* ordered SnS₀.₅Te₁.₅ (space group P3m1, No. 156): LDA (remark: doubtful: it includes the strain energy of another functional's geometry) formation energy per atom -0.07 eV per atom
* PtSSe (space group P1, No. 1): PET-OMat-S (machine-learned potential) (remark: doubtful: it includes the strain energy of another functional's geometry) formation energy per atom -0.35 eV per atom